Simulation summary

r2SCAN+rVV10 run on orthorhombic Br1 Sb1 Se1 in Pnma, No. 62 finished: mass density = 5.37 g/cm3, decomposition energy (negative if stable) = -38 meV per atom, E_coh = 2.82 eV atom⁻¹ [experiment: density 5.57 g/cm³ (298 K, X-ray)]
r2SCAN+rVV10 run on hexagonal Au1 Lu1 O2 in P63/mmc, No. 194 finished: mass density = 10.87 g/cm3, E_coh = 5.97 eV atom⁻¹
r2SCAN+rVV10 run on TiSn2S4 in Pbam finished: mass density = 3.96 g/cm3, E_coh = 4.36 eV atom⁻¹
DFT-r2SCAN run on KTiF5 in Imma finished: mass density = 2.79 g/cm3, E_coh = 4.99 eV atom⁻¹